Ta$_4$C$_2$SbAs (P$\bar{6}$m2) was studied in r²SCAN, where its unit-cell edge length a equals 3.348 Å, its c lattice constant equals 12.34 Å, its ρ equals 13.09 g/cm3, its avg. NN distance r$_{NN}$ equals 2.356 Å and its separation of the closest pair of atoms equals 2.205 Å.
A two-dimensional crystal of TiMoS$_4$ (Cm) (2 layers) was studied in HSE06+D3(BJ), where its theoretical energy band gap equals 0.4 eV.
Pt$_6$Al$_8$Si (R$\bar{3}$) was studied in r²SCAN, where its bulk modulus equals 173 GPa.
Neutral antisite zinc on the titanium sublattice (site 1 of 4) in Ti$_8$ZnSb$_2$ (P$\bar{1}$) (33-atom cell) was studied in r²SCAN, where its average nearest-neighbor outward relaxation at the defect site equals 0.001 Å and its maximum change in position of a host atom equals 0.184 Å.
Be$_2$Mg$_5$ZnS$_8$ (C2) was studied in SOGGA11, where its volume per atom equals 20 Å^3/atom.
Within LDA, a neutral palladium-site vacancy (site 2 of 2) in ZrPd$_3$ (I4/mmm) (32-atom cell) is found to have a DOS near E$_F$ (about ±0.4 eV) of 0.484 states/eV per atom.
Within r²SCAN, a (10$\bar{1}$0)-cut slab of Sc$_6$Zr$_2$Ag (about 15 Å thick (on the ordered crystal's own axes)) is found to have a DOS near E$_F$ (about ±0.2 eV) of 1.367 states/eV per atom.
Within vdW-DF2, a (100)-cut slab of CaAuZn$_3$ (about 8 Å thick, with Pt for the outermost Au) is found to have a WF of 3.6 eV.
Within r²SCAN+D3(BJ)-ATM, K$_2$IrO$_4$ (C2/m) is found to have a DOS near E$_F$ (about ±0.4 eV) of 0.356 states/eV per atom and a spin polarization ratio near the Fermi energy of 74.87 %.
Within HSE06, neutral antisite indium on the zinc sublattice in Au$_2$Zn$_2$In (P4/mbm) (30-atom cell, from the pure elements) (remark: doubtful: it includes the strain energy of another functional's geometry) is found to have an E$_{form}$ of 0.4 eV.
Within HSE06, Sb substituting for Ni in Ni2B (I4/mcm) (1 in 16) is found to have a DOS near E$_F$ (about ±0.4 eV) of 0.278 states/eV per atom.
Within AM05, neutral antisite palladium on the molybdenum sublattice in Hf$_2$MoPd (Fm$\bar{3}$m) (32-atom cell) is found to have a DOS near E$_F$ (about ±0.4 eV) of 0.627 states/eV per atom.
The (100) surface plane of AuAg$_2$SiSe$_4$ (I$\bar{4}$2m) (5.8 Å film) was studied in PBEsol, where its theoretical energy band gap equals 0.0 eV.
Within HISS, the (110) surface plane of ZnAl$_3$ (P4/mmm) (6.0 Å film) is found to have a DOS near E$_F$ (about ±0.2 eV) of 0.420 states/eV per atom.
The (10$\bar{1}$0) surface plane of Eu$_2$PBr (R$\bar{3}$m) (7.3 Å film) was studied in r²SCAN, where its DOS near E$_F$ (about ±0.2 eV) equals 1.277 states/eV per atom, its spin polarization ratio near the Fermi energy equals 100 % and its highest spin magnetic moment among all atomic sites equals 6.652 Bohr magnetons.
Within optB88-vdW, the (110) surface plane of CaCuBi (F$\bar{4}$3m) (9.3 Å film) is found to have a WF of 3.3 eV.
Mg$_2$NiAg (P4/mmm) was studied in HSE12s, where its DOS near E$_F$ (about ±0.4 eV) equals 0.321 states/eV per atom.
IrRu$_3$Pt$_2$Ni$_2$Si$_8$ (Cm) was studied in PET-OMat-S (machine-learned potential), where its volume per atom equals 13 Å^3/atom.
A neutral Rh interstitial in BaRhAl6 (P4/mmm) (32-atom cell, from the pure elements) was studied in r²SCAN, where its E$_{form}$ equals -1.8 eV.
Within r²SCAN, UTcC2 (Pnma) is found to have a volume per atom of 12 Å^3/atom.
Within PBEsol, pyrochlore Sc$_2$Mn$_2$O$_7$ is found to have a highest spin magnetic moment among all atomic sites of 2.552 Bohr magnetons.
A neutral Zr interstitial in Zr4AlC3 (P63/mmc) (48-atom cell) was studied in PBEsol, where its DOS near E$_F$ (about ±0.4 eV) equals 0.260 states/eV per atom.
Pb$_2$InGa$_3$O$_8$ (R$\bar{3}$m) was studied in HSE06, where its theoretical energy band gap equals 2.7 eV.
A neutral molybdenum-site vacancy (next to 9 Mo and 5 Ta) in TaMo (P4mm) (24-atom cell) was studied in PBEsol, where its DOS near E$_F$ (about ±0.4 eV) equals 0.859 states/eV per atom.
Within HISS, Cr$_6$SnSi (Pm$\bar{3}$) is found to have a theoretical energy band gap of 0.0 eV.
Within BEEF-vdW, neutral antisite yttrium on the lanthanum sublattice in La$_6$YS$_8$ (I4/mmm) (30-atom cell) is found to have a DOS near E$_F$ (about ±0.4 eV) of 0.554 states/eV per atom.
Within PBEsol, Ga$_6$PAs$_5$ (C2) is found to have a ΔE$_f$ of -0.3 eV/atom.
Within HSE06, a gold atom occupying a magnesium lattice site in dimagnesium tricarbide (C2/m) (1 in 16) (remark: doubtful: a missing or small moment may come from starting with too little spin, or none) is found to have a theoretical energy gap between occupied and unoccupied states of 0.000 eV.
Within HSEsol, the (010) surface of InAl2P2As (Cm) (10.0 Å film) is found to have a theoretical energy band gap of 1.7 eV.
Within HSE06, neutral antisite tin on the strontium sublattice in Sr$_2$Ni$_4$SnSb$_3$ (P$\bar{4}$m2) (30-atom cell) is found to have a DOS near E$_F$ (about ±0.4 eV) of 0.405 states/eV per atom.
Within MS0, WGe2 (P6222) is found to have a volume per atom of 15 Å^3/atom.
Within LDA, the (010) surface of CuCd2GaS4 (Cm) (7.8 Å film) (remark: doubtful: it includes the strain energy of another functional's geometry) is found to have a surface formation energy of 0.5 J/m^2.